DFT results

Calculations on the reaction Si-O + HF → Si-F + H-O of one molecule with one Si-O bond in fluorosilicate glass (SiOF) with 7% F (modelled as Si36F8O68) (at one 1.62 Å bond picked as typical, with the attacked Si bonded to 4 O, and the leaving O to 2 Si at an angle of 142° to the bond) with PBE0-D3(BJ) on r2SCAN+rVV10 geometries (remark: the same calculation in r2SCAN+rVV10 missed its lab check on reaction energies; the glass is a bond-switching model) yield a Δ_rE relative to the infinitely separated molecule and glass, negative if exoergic of 0.19 eV.
Calculations on the gas-phase reaction Cr(CO)5(SMe2) → Cr(CO)5 + Me2S with ωB97M(2)//PBE0-D3(BJ) (remark: this method missed its lab check) yield a DH_298 (bond dissociation enthalpy) of 159.9 kJ mol⁻¹.
With HSE06 on r2SCAN geometries, we obtain for an O atom (bonded to 1 Ga and 2 Zn; 2.93 Å from the defect) at interstitial H (charge -1; as a hydroxyl; nearest metals Zn at 2.5 Å, Zn at 2.5 Å, Zn at 3.2 Å, Ga at 3.6 Å and In at 3.6 Å) in amorphous InGaZnO4 of low density (4.75 g/cm³) (remark: such values missed their lab check; a learned potential made the glass; metals trap two of the electrons, and in HSE06 such forms are almost never as stable as charge +1) a nuclear quadrupole coupling constant C_Q of ¹⁷O of 5.76 MHz.
Calculations on D019 Al3Y(0001) with 8.0 O atoms per nm², deposited at random and annealed (mean value from 2 model surfaces, 137 Å² per periodic surface cell) with r²SCAN yield a d(Al–O), mean over bonds between added atoms and substrate of 1.81 angstrom and a d(Y–O), mean over bonds between added atoms and substrate of 2.27 angstrom.
Calculations on the band of the symmetric N-H stretch of weakly hydrogen-bonded NH2 bonded to Si (5 modes per cell) at the reacting site before the step Mo(CO)6 → Mo(CO)5* + CO on β-Si3N4(0001) with 6.0 NH2 and 6.0 NH per nm² (1.5 nm² cell) with r2SCAN+rVV10 (remark: such values missed their lab check in r2SCAN+rVV10) yield an intensity-weighted centroid of the harmonic frequencies of 3499 cm-1 and a ν̃_harm with H replaced by ²H of 2529 cm-1.
With transition-state theory on optB88-vdW//r2SCAN+rVV10, we obtain for the reaction C4H4N* + H2O → pyrrole + OH* at a full inhibitor layer of pyrrole (bound by pyrrole → C4H4N* + ½ H2; 4.0 per nm²) on bare Cu(111) (1.48 nm² cell, gas at 10 Pa) (remark: r2SCAN+rVV10 missed its lab check on layers' densities and losses; includes a rearrangement of the surface; other bonds change too; the loss may only thin the layer) a common logarithm of the net per-site reaction rate in s⁻¹ at 150 °C, competition from other reactions ignored of -1.0, a common logarithm of the net per-site reaction rate in s⁻¹ at 250 °C, competition from other reactions ignored of 0.3, a common logarithm of the net per-site reaction rate in s⁻¹ at 350 °C, competition from other reactions ignored of 1.2 and a common logarithm of the net per-site reaction rate in s⁻¹ at 450 °C, competition from other reactions ignored of 1.7.
With optB88-vdW//rev-vdW-DF2, we obtain for CH₃CHCHCCH on the Al/Ir-terminated (110) surface of IrAl (remark: the same calculation in rev-vdW-DF2 missed its lab check) an E_ad (negative = bound) of -2.61 eV and a formation energy (reference species: CH₄(g), H₂(g)) of 4.63 eV.
Calculations on an O vacancy occupied by two H in amorphous In-Zn oxide with In:Zn = 1:1 (E_F at the conduction band edge, referenced to half the total energies of O₂ and H₂) with r²SCAN (remark: a learned potential made the glass; not checked against measurements) yield a std. dev. of formation energy over sites, q = +2 of 0.30 eV and a std. dev. of formation energy over sites, q = 0 of 0.52 eV.
Calculations on the (102) twin boundary in C54 TiSi2 (with a the shortest axis and c the longest) with RPBE (remark: not checked against measurements) yield a GBE (grain boundary energy) of 0.972 J m⁻².
Calculations on the gas-phase dissociative ionization e⁻ + Pd(allyl)F → Pd(allyl) + F⁺ + 2 e⁻ with PBE0-D3(BJ)//ωB97X-D3(BJ) (remark: not checked against measurements) yield a thermodynamic energy threshold E_thr at 0 K of 21.76 eV.
With harmonic transition-state theory on RPBE//rev-vdW-DF2, we obtain for the reaction CH3CH2CH2CH3* → CH3CH2CH2CH2* + H* on Ru(10-11) a log10 of the site-normalized backward rate constant in s⁻¹ at unit coverages, 300 °C of 5.8 and a reactive sticking coefficient at 300 °C (log10) of -11.7.
Calculations on a substitutional Si impurity at the Al site in zinc-blende aluminum monophosphide (defect charge of +1) with r²SCAN yield an off-center displacement of Si of 0.00 angstrom.
With r2SCAN-D4//ωB97X-D3(BJ), we obtain for the gas-phase reaction Mo(cyclo[CH2CHCHCHCHCHCH])(CO)2 + cyclo[NHSiH2NHSiH2] → MoH(cyclo[CH2CHCHCHCHCHCH])(cyclo[NSiH2NHSiH2])(CO)2 (second reactant: a molecular model of a silazane ring of two Si; surface modeled: silicon nitride) (remark: not checked against measurements; a structure keeps a stray imaginary mode) a Δ‡H at 298 K (singlet PES, referenced to separated reactants) of -11.7 kJ mol⁻¹.
With DFT-LDA, we obtain for Y-doped wurtzite Al₀.₇₅Sc₀.₂₅N with Y on 8.33% of cation sites ((0001) thin film under 0% biaxial strain, one quasirandom Al₃₂Sc₁₂Y₄N₄₈ supercell) (remark: the same calculation in r2SCAN+rVV10 missed its lab check) a high-frequency relative permittivity ε_∞ perpendicular to c of 5.44 and an optical dielectric constant along the c-axis of 5.68.
With DFT-LDA, we obtain for LaAlO₃ in its perovskite form ((110) film at -2% biaxial strain, space group Imma, pseudocubic axes a ≤ b, single domain at 0 K and fixed strain) (remark: not checked against measurements) an avg. static dielectric constant κ of 22.3, a total (electronic + ionic) out-of-plane dielectric constant of 23.2, a static dielectric tensor component ε_aa of 22.9, a static κ along the b axis of 22.9 and a static ε_r along c of 21.2.
With r2SCAN+rVV10 with HSE06 band edges, we obtain for an interstitial H atom in 2H-moly disulfide (best-case growth conditions for incorporation, μ_H = -0.71 eV with the elemental standard state as zero) (remark: not checked against measurements) a defect formation energy of the +1 charge state for E_F at the valence band edge of 1.27 eV, a defect formation energy of the 0 charge state for E_F at the valence band edge of 2.26 eV, a defect formation energy of the -1 charge state for E_F at the valence band edge of 3.42 eV and a midgap formation energy of 2.01 eV.
Calculations on Si-doped GaAs (F-43m, 3.4×10²⁰ cm⁻³, 1.56% of As sites substituted) (neutral dopants on a regular lattice, r2SCAN cell of the dopant-free crystal, SOC off) with r²SCAN (remark: not checked against measurements) yield a conduction valley offset ΔE_L from the band edge (undoped host) of 0.410 eV and a change from undoped to doped in the band-edge-referenced energy of the L conduction valley of -0.017 eV.
With PBE0-D3(BJ), we obtain for the gas-phase reaction Te(NMe2)2 + H2O → Te(NMe2)(OH) + HNMe2 (remark: not checked against measurements; the barrier from the reactants' complex may be much higher) a single-step enthalpy barrier at 298 K from separated reactants of 26.4 kJ mol⁻¹ and a ΔS_act at 298 K, 1 bar (one step, reactants at infinite separation) of -149 J/(mol K).
Calculations on methoxo(methyl)bis(methylcyclopentadienyl)hafnium adsorbed on a full inhibitor layer of trimethoxy(propyl)silane (bound by Si(nPr)(OMe)3 + H* → SiC5H13O2* + CH4O; 2.5 per nm²), less one molecule per cell, on a-HfO₂ with a surface OH coverage of 6.7 per nm² (supercell area of 1.19 nm²) with rev-vdW-DF2//r2SCAN+rVV10 (remark: not checked against measurements; one patch of a glass that a learned potential made) yield an energy change on adsorption of the intact molecule (negative if bound) of -0.97 eV.
With r2SCAN on HSE06 geometries, we obtain for the Al vacancy in sapphire (aluminum(III) oxide) (charge +3, spin 2, about C1 symmetry, nucleus: O with 4 Al at 1.89 to 2.05 Å, 4.46 Å from the atom with the most spin) (remark: a lower, rearranged state exists; the state is in doubt; the ground state is unsure; in a test radical the isotropic part was over 25% off the all-electron value) an isotropic hyperfine interaction with the oxygen-17 nucleus of -11.8 MHz and an axial component of the ¹⁷O hyperfine tensor, (A∥ − A_iso)/2 of -10.7 MHz.
With ωB97M-V/SMD//B3LYP-D4 with no outer waters, we obtain for the aqueous conversion of [TiOCl3(OH)]²⁻ (distorted square pyramidal, singlet) to [TiOCl3(OH)(H2O)]²⁻ (octahedral, singlet) (balanced with H2O(l)) (remark: not checked against measurements) a standard-state Gibbs free energy change (25 °C) of 6.8 kJ mol⁻¹.
Calculations on an O atom (bonded to 1 In and 3 Zn; 3.47 Å from the defect) at interstitial H (charge -1; as a hydroxyl; nearest metals Zn at 2.4 Å, Zn at 2.5 Å, In at 2.6 Å, In at 2.6 Å and In at 2.8 Å) in amorphous In-Zn oxide (In:Zn = 1:2) with LAK on r2SCAN geometries (remark: such values missed their lab check; a learned potential made the glass; it may ionize in a larger cell; metals trap two of the electrons, and in HSE06 such forms are almost never as stable as charge +1; includes a lasting rearrangement of the glass) yield a nuclear quadrupole coupling constant C_Q of ¹⁷O of -2.85 MHz.
Calculations on gaseous SiHF (name: fluorosilylene) with ωB97M-V//ωB97X-D3(BJ) yield an energy change on structural relaxation of the cation after vertical ionization of -0.22 eV and a ΔE_relax (anion, neutral geometry → anion geometry) of -0.07 eV.
Calculations on the reaction CCH2OH* → CH2C* + OH* on Co(0001) with harmonic transition-state theory on optB88-vdW//rev-vdW-DF2 (remark: the same calculation in rev-vdW-DF2 missed its lab check on barriers) yield a log10 k_fwd (s⁻¹) at 200 °C of 6.4, a log10 k_fwd (s⁻¹) at 300 °C of 7.4, a log10 k_fwd (s⁻¹) at 400 °C of 8.2 and a log10 of the site-normalized backward rate constant in s⁻¹ at unit coverages, 300 °C of 0.5.
With DFT-LDA, we obtain for perovskite SrTiO3 with 4 Ca for Sr in 8 formula units (one quasi-random cell, (001) film at -3% biaxial strain, space group P42mc, pseudocubic axes a ≤ b) (remark: not checked against measurements; for one orientation of the dopants) an a-axis length of 3.708 angstrom, a lattice parameter b of 3.708 angstrom, a c of 4.023 angstrom and a V_f.u. of 55.32 Å³.
Calculations on a substitutional Be impurity at the Mg site in cubic MgO (magnesium monoxide) [Fm3̄m, cubic] (charge state 0, optimized geometry with off-center Be) with GGA-PBEsol yield a Be–O distance for the 3 nearest O atoms among the neighbors of Be and of its initial site of 1.69 angstrom, a spring constant for stretching between beryllium and each of the 3 closest oxygen atoms adjacent to it or to its initial position of 3.1 eV/Å², a Be–O distance (4th to 6th nearest O among the neighbors of Be and of its initial site) of 2.50 angstrom and a radial force constant for the 4th to 6th shortest Be–O contacts (counting O atoms neighbouring Be or its unrelaxed site) of -2.7 eV/Å².
With r2SCAN with HSE06 band edges, we obtain for P on O's site in bixbyite In2O3 [Ia-3] (remark: a further charge may be stable; this method missed its lab check) a highest stable charge state of 5 e and a lowest stable charge state of 0.00 e.
Calculations on Ir(PF₃)₂ adsorbed on Si-terminated IrSi(011) (axes b < a < c) with rev-vdW-DF2 yield a net QTAIM charge on the adsorbate of -0.45 e, an adsorption-induced work function change at a coverage of one adsorbate per 1.57 nm² of 0.14 eV and a highest harmonic vibrational frequency of the adsorbate of 851 cm-1.
With RPBE//rev-vdW-DF2, we obtain for AlH3(N(CH3)3) adsorbed on Al-terminated RuAl(100) precovered with 16.7 O per nm² (A = 1.07 nm²) (remark: the same calculation in rev-vdW-DF2 missed its lab check on clean surfaces; the surface itself rearranges; the layer rearranges into a lower form than its reference; an adsorbed state may be short-lived; it may split as it lands; the layer has a lower arrangement that the search missed) an E_ad (negative = bound) of 0.14 eV.
With r2SCAN+rVV10, we obtain for a C atom (in C14H17Ru; bonded to 2 H and 2 C; one of 2 alike) of the adsorbed product of the step Ru(EtCp)2 → C14H17Ru* + H* (Ru(EtCp)2 dissociates at a C-H bond of an ethyl's CH3) on Ir(111), with a quarter layer of O in fcc hollows (2×2) (coverage 0.98 per nm²) (remark: the product may have lower forms) a shortest C-H bond distance of 1.10 angstrom, a longest C-H bond distance of 1.11 angstrom, a shortest C–C bond length of 1.50 angstrom, a maximum bond distance r_max(C–C) of 1.53 angstrom and a perpendicular height above the outermost heavy atom of the adsorbate-free substrate of 1.6 angstrom.
Calculations on adsorption system of CH₂F₂ on hydroxylated TiO₂(001) (anatase), 4.7 terminal OH nm^-2 (undissociated, 0.78 molecules/nm²) with r2SCAN+rVV10 (remark: not checked against measurements; the real surface's reconstruction is left out) yield an energy of adsorption, negative when adsorption is favorable of -0.38 eV.
With CCSD(T)//ωB97X-D3(BJ), we obtain for Br-atom loss on electron ionization of gaseous HfBr₂ (products: HfBr⁺ + Br + 2 e⁻) (remark: not checked against measurements) a thermodynamic energy threshold E_thr at 0 K of 11.51 eV.